Calculated properties

| Crystal | Symmetry | System | Functional | Remark | Highest zone-center phonon [cm-1] |
|---|---|---|---|---|---|
| V3MoC4 | P4/mmm | - | GFN1-xTB (tight binding) | without LO-TO splitting | 651 |
| Ta2Nb9 | C2/m | - | PET-OMAD-S (machine-learned potential) | without LO-TO splitting | 199 |
| C16H10O4S10 | P-1 | at 2 GPa | HSE06+D3(BJ) | without LO-TO splitting | 3227 |
| Ti3Pt2Ni | P2_1/m | - | SevenNet-0 (machine-learned potential) | without LO-TO splitting | 240 |
| V2Ru | P-3m1 | - | DFT (PBEsol) | without LO-TO splitting | 288 |
| Ta5Ga6 | Cmmm | - | PET-MAD-S 1.6 (machine-learned potential) | without LO-TO splitting | 279 |
| ordered Pd3In0.5Al0.25Ga0.25 | I4/mmm | - | SevenNet-l3i5 (machine-learned potential) | without LO-TO splitting | 229 |
| Sn4N5 | C2/m | - | MACE-MPA-0 (machine-learned potential) | without LO-TO splitting | 630 |